Crystal	Case	Theory	Remark	Third-layer segregation energy under a dimer row, referenced to the ninth layer, negative if favourable [eV]
Ge(001)-(2×1):H	neutral Te atom on Ge's site, 1.28 nm² surface cell	RPBE//r2SCAN+rVV10	r2SCAN+rVV10 missed its lab check; includes a rearrangement of the surface	-0.83